Calculated properties

Compound & Symmetry & System & Method & Remark & Result \\
\hline
bixbyite indium(III) oxide & #206 & N-Al pair (N_O–Al_In), charge +1, on the In site with 6 O at 2.13 to 2.23 Å, atom: Al with 1 N at 1.93 Å and 5 O at 1.94 to 2.01 Å, part of the defect & HSE06 ΔSCF on r2SCAN geometries & such values missed their lab check, which had only other elements & core-level Al 2p binding-energy shift (relative to Al on In's site at charge 0) 0.27 eV \\
amorphous InGaZnO₄ with 6.9 OH groups/nm² & - & Cl atom (bonded to Si; Cl-Si 2.14 Å; one of 2 alike) of intact adsorbed SiHCl3, adsorbed at a surface density of 0.86 × 10¹⁴ per cm² & r2SCAN on r2SCAN+rVV10 geometries & one small patch, and a learned potential made the glass; the surface is metastable, as it has a lower form; at best metastable, as a reacted form is lower; a bond of the surface opens & Bader charge of Cl (ground state) -0.75 e; Bader charge of Cl (with the core hole, counting its charge) -0.03 e; adsorbate's gain of Bader electrons with the core hole (which overstates the charge transfer) 0.18; range of the initial-state Cl 2p3/2 shifts over the like atoms (highest less lowest) 0.11 eV \\